Calculated properties

Calculations on a Ga atom (with a share of the trapped electrons; neighbours O at 1.89, 1.94 and 1.99 Å; nearest metal Ga at 2.44 Å; 3.18 Å from the defect) at interstitial H (charge -1; as a hydroxyl; nearest metals Ga at 2.4 Å, Zn at 2.5 Å, Zn at 2.7 Å, Ga at 3.2 Å and Ga at 3.2 Å) in amorphous oxide of Ga and Zn in the atomic ratio 2:1 with LAK on r2SCAN geometries (remark: such values missed their lab check; a learned potential made the glass; metals trap two of the electrons) yield a ⁷¹Ga C_Q of -28.4 MHz and a quadrupolar asymmetry parameter ηQ of 0.80.
Calculations on TiBr2(ads) → TiBr(ads) + Br(ads) on C54-TiSi2(131) (Si/Ti termination, a < b < c) with RPBE//rev-vdW-DF2 (remark: this method puts whole depositions too far uphill) yield an energy of reaction with all species adsorbed separately of 0.72 eV.
With HSE, we obtain for the Al–vacancy complex (Al_La–V_O) in hexagonal lanthana (charge -2, spin 1, on the O site with 4 La at a mean 2.39 Å, about C1 symmetry, nucleus: Al with 3 O at 1.83 to 1.86 Å, part of the defect, 3.91 Å from the atom with the most spin) (remark: the ground state is unsure; probably depends on the cell's size) a ²⁷Al nuclear quadrupole coupling constant (NQCC) of 8.58 MHz, an electric field gradient asymmetry parameter of 0.73, a local spin population from Voronoi analysis of 0.006 electrons, an integrated s spin density inside the atomic PAW sphere of 0.001 electrons and a local p-channel spin population (PAW-sphere projection) of 0.001 electrons.
Calculations on the H-decorated V_O near the interface of amorphous Al2O3 on SnO(001) (1.1 Å deep in a-Al2O3, measured from interface 1) with HISS (remark: one site in one model; a nearby site is lower; a lower state of another sort isn't counted; not checked against measurements) yield a passivation reaction energy relative to H2 molecules, with the Fermi level at SnO midgap (negative if exothermic) of -0.96 eV.
With TASK, we obtain for a near-interface W vacancy in the amorphous Al2O3/monolayer WSe2 stack (z = 3.2 Å into the ML WSe2 from interface 2, site with 6 Se nearest neighbours) (remark: one site in one model; a metastable level in HSE06; the carrier is trapped on other atoms nearby; the same calculation in HSE06 missed its lab check) an Et − EV (-1/-2, ML WSe2) of 1.17 eV.
With rev-vdW-DF2, we obtain for Al(CH3)2 on hfac-covered Al-terminated θ-CuAl2(001) (2.2 hfac per nm²) (1.83 nm² cell, hfac: hexafluoroacetylacetonate) (remark: this method missed its lab check on clean surfaces; the layer rearranges into a lower form than its reference; the layer has a lower arrangement that the search missed; the search may have missed a lower arrangement of the layer; the clean surface's cell may differ in width) a change in E_ads with respect to the pristine surface (positive = less strongly bound) of -0.05 eV.
Calculations on the cleavage of the Sc–O bond by H3PO4 in water for the Sc(OH)2(H2O)-OSc(OH)2(H2O) cluster model of Sc2O3 (3 additional explicit H₂O, etchant at 1 mol L⁻¹, path starting with binding of the new group at the metal center) with ωB97M-V/C-PCM//B3LYP-D4 (remark: this method missed its lab check; includes the metal's uptake of water; the metal may hold too few waters; forms with a further bridge, which can be much lower, were left out) yield a Gibbs energy of activation Δ‡G for TS1 measured from the isolated reactants (formation of the Sc-O bond, 25 °C) of -123.7 kJ/mol, a Gibbs free energy ΔG at 25 °C of the second transition state, in which the Sc–O bond breaks and H is transferred, referenced to infinitely separated reactants of -129.9 kJ/mol and a ΔGPC relative to isolated reactants (T = 25 °C) of -131.2 kJ/mol.
With r²SCAN, we obtain for an O atom (bonded to 2 In and 1 Ga at 1.78 to 2.18 Å) in amorphous oxide of In and Ga in the atomic ratio 3:1 (defect-free, melt-quenched sample 6) (remark: such values missed their lab check; a learned potential made the glass) a nuclear quadrupole coupling constant C_Q of ¹⁷O of 5.91 MHz and a quadrupolar asymmetry parameter ηQ of 0.21.
Calculations on O hopping between interstitial positions in zirconium diboride [P6/mmm] (slowest axis ∥ [001]) with r2SCAN+rVV10 + harmonic transition-state theory on rescaled r2SCAN geometries and vibrations (remark: not checked against measurements) yield a log10 diffusivity (m²/s, T = 100 °C) of -21.8, a log10 diffusivity (m²/s, T = 400 °C) of -14.9, a log10 diffusivity (m²/s, T = 800 °C) of -11.9, an Arrhenius activation energy Ea of diffusion at 400 °C of 1.14 eV and a log10 of the diffusion pre-exponential factor D0 (m²/s) at 400 °C of -6.4.
With ωB97M-V//r2SCAN+rVV10, we obtain for the ligand transfer F* + SiCl3(CH3) → Cl* + SiFCl2(CH3), which hands Cl to a top Si atom (originally bonded to 3 N and 1 F) on (0001)-oriented β-Si3N4 with a mixed surface termination of F (6.0 per nm²) and NH (6.0 per nm²) (1.50 nm^2 surface supercell) (remark: not checked against measurements) an E_ads before reaction (negative = bound) of -0.45 eV, a reaction energy from the separated reactants to the separated products of 0.10 eV, an energy of the adsorbed product state with respect to the separated reactants of -0.40 eV and a reaction energy of the product desorption step of 0.50 eV.
With HSE, we obtain for Os on Al's site in wurtzite AlN [P63mc] (charge 0, spin 1/2, about Cs symmetry, nucleus: Al with 4 N at 1.88 to 1.91 Å, 3.25 Å from the atom with the most spin) (remark: the isotropic part lacks core polarization) a ²⁷Al principal hyperfine constant Aii (smallest in magnitude) of 10.3 MHz, a ²⁷Al principal hyperfine constant Aii (middle in magnitude) of 10.7 MHz and a largest-magnitude principal value of the ²⁷Al hyperfine tensor of 12.6 MHz.
With r²SCAN, we obtain for a dangling bond on an In atom bonded to two P and one O, close to the interface of In-terminated InP(001) with Al2O3 (0.4 Å into the InP from interface 2, the lower cation-terminated (001) face of InP against Al2O3, total charge +1, reaction: In-H + H in a bond of the channel → bare In + H2) (remark: one path at one site in one model; the bonds that change differ from those named; the reactants have a lower arrangement; only H's modes are counted; not checked against measurements) a change in forward barrier height due to zero-point energy, for hydrogen of -0.110 eV, a zero-point correction to the forward migration or reaction barrier for ²H of -0.078 eV, a ZPE correction to the reverse activation energy (H) of -0.115 eV, a ZPVE correction to the reverse reaction barrier with D of -0.082 eV, a reaction-energy shift from zero-point motion for ¹H of 0.005 eV and a ΔE_ZPE (reaction, D) of 0.004 eV.
Calculations on an ordered monolayer of the alkene C8H8 (C-H* + R-CH=CH2 → C-CH2CH2R*, R = phenyl) on diamond(111):H at full coverage (one H per topmost C atom) with BEEF-vdW on rev-vdW-DF2 geometries (remark: not checked against measurements; a small difference, which magnifies errors) yield a ΔE per added molecule (3.65 → 4.56 molecules/nm², ΔE < 0 favorable) of -0.3 eV and a ΔE per added molecule (4.56 → 5.21 molecules/nm², ΔE < 0 favorable) of 4.3 eV.
With r2SCAN ΔSCF, we obtain for Zn on Cu's site next to a vacancy of O in Cu2O [Pn-3m] (charge -1, atom: Zn with 1 O at 2.01 Å and 2 Cu at 2.44 to 2.58 Å, part of the defect) (remark: such values missed their lab check, which had only other elements) an initial-state term of ΔEB(Zn 2p) (reference: Zn on the Cu site, defect charge +1) of -1.78 eV.
With r²SCAN, we obtain for an Mo atom dissolved interstitially in amorphous ZrSiO4 (in charge state +2, mean value across supercells) (remark: a learned potential made the glass) a Bader charge of Mo at the migration saddle point of 1.49 e, a N↑ − N↓ at the saddle point of migration of 3 Bohr magnetons, a distance from Mo to its nearest atom at the transition state of migration of 2.01 Å and a distortion energy of the amorphous matrix at the saddle point for migration of 3.12 eV.
Calculations on substitutional Ir on the Ga site in β-gallium(III) oxide [C2/m] (octahedral Ga site, neutral charge state, defect concentration 1 × 10²⁰ cm⁻³) with PBEsol (partly with r2SCAN force constants) + T-matrix and Boltzmann transport (remark: the same calculation in r2SCAN missed its lab check) yield an average phonon-defect scattering rate at 1.5 THz due to the mass difference only of 2.5 ns⁻¹, an average phonon-defect scattering rate at 2 THz due to the mass difference only of 16 ns⁻¹, an average phonon-defect scattering rate at 3 THz due to the mass difference only of 80 ns⁻¹, an average phonon-defect scattering rate at 4 THz due to the mass difference only of 48 ns⁻¹ and an average phonon-defect scattering rate at 6 THz due to the mass difference only of 23 ns⁻¹.
Calculations on solute Si atoms in vanadium nitride [P-6m2] (element-rich limits at μi = μi(pure element) or where a vacancy formation energy reaches zero, other compounds neglected) with r²SCAN (remark: this method missed its lab check; this route is in doubt) yield an equilibrium activation energy Q for diffusion via V vacancies in the V-rich limit, measured from its lowest-energy site of 6.50 eV, an activation energy for N-vacancy-mediated diffusion at equilibrium under V-rich conditions, referenced to the most stable site of 4.60 eV, an activation energy for V-vacancy-mediated diffusion at equilibrium under N-rich conditions, referenced to the most stable site of 3.79 eV and a Q (V_N mechanism, equilibrium, N-rich, from the most stable site) of 12.73 eV.
With HSE06 on r2SCAN geometries, we obtain for an O atom (bonded to 1 In and 2 Ga at 1.83 to 2.13 Å) in amorphous mixed oxide of indium, gallium and zinc in the atomic proportions 3:2:1 (defect-free, melt-quenched sample 3) (remark: such values missed their lab check; a learned potential made the glass) a nuclear quadrupole coupling constant C_Q of ¹⁷O of 6.39 MHz.
With r2SCAN ΔSCF on r2SCAN+rVV10 geometries, we obtain for an O atom (in ClMoO2; bonded to Mo, and to In of the surface; one of 2 alike) of the adsorbed product of the step MoO2Cl2 → MoO2Cl* + Cl* on clean InAs(110) surface (coverage = 0.64/nm2) (remark: not checked against measurements; the product may have lower forms) an initial-state contribution to the oxygen 1s chemical shift from oxygen bonded to molybdenum in MoO2Cl2 vapour of -0.08 eV.
With harmonic transition-state theory on RPBE//rev-vdW-DF2, we obtain for Zn(C2H5)2(a) + WCl5(a) → Zn(C2H5)2Cl(a) + WCl4(a) on a W(110) surface (remark: a bond is so stretched that an adsorbate may be little more than its pieces; only an estimate, as no saddle converged) a log10 of the reverse rate constant in s⁻¹ at 300 °C, per site at unit coverages of 10.2.
Calculations on an ordered monolayer of the amine C4H11N (R-NH2 → RNH2*, R = butyl) on pristine TiN(100) (4.48 × 10¹⁴ molecules/cm², 2 per cell) with rev-vdW-DF2 yield a number of gauche defects in the tails of 0 per cell, a mean number of adsorbate–substrate bonds of 1 per molecule and an average length of the bonds between the molecule's nitrogen and surface titanium of 2.33 Å.
Calculations on gaseous MoCl5(py) (name: pentachloro(pyridine)molybdenum) with G0W0@ωB97X-D3(BJ)//ωB97X-D3(BJ) (remark: not checked against measurements) yield an ionization energy of occupied level 13, counted from the highest, degenerate levels grouped of 13.5 eV, an ionization energy of occupied level 14, counted from the highest, degenerate levels grouped of 13.5 eV, an ionization energy of occupied level 15, counted from the highest, degenerate levels grouped of 13.5 eV, an ionization energy of occupied level 16, counted from the highest, degenerate levels grouped of 13.7 eV, an ionization energy of occupied level 17, counted from the highest, degenerate levels grouped of 13.7 eV and an ionization energy of occupied level 18, counted from the highest, degenerate levels grouped of 14.0 eV.
With PBEsol ΔSCF on r2SCAN+rVV10 geometries, we obtain for a Cl atom (in ClOS; bonded to S, and to Zr of the surface) of reacted SOCl2 (split into ClOS (on O and Zr) and Cl (on Zr)) on bare (-111) surface of monoclinic ZrO2 (coverage = 0.75/nm2) (remark: not checked against measurements; other products may be lower) an EB(Cl 2p3/2) − EB(Cl 2p3/2, Cl bonded to S in SOCl2 gas) of -2.48 eV.
Calculations on an O atom (bonded to 1 In, 1 Ga and 1 Zn; 2.89 Å from the defect) at an O vacancy (charge 0; the missing O was bonded to 2 In and 1 Ga; nearest metals In at 1.5 Å, Ga at 1.7 Å, Zn at 2.5 Å, In at 2.7 Å and Ga at 3.0 Å) in amorphous InGaZnO4 of low density (4.75 g/cm³) with r²SCAN (remark: not checked against measurements; a learned potential made the glass; includes a lasting rearrangement of the glass; with the core hole its sign may differ) yield an initial-state O 1s binding energy relative to the average for oxygen in the defect-free film of -0.15 eV and an initial-state ΔBE(O 1s) vs. the same atom without the defect of -0.17 eV.